Calculations on Ca3 S2 Se1 (P-3m1) with PBEsol yield a ΔEf of -2.2 eV/atom.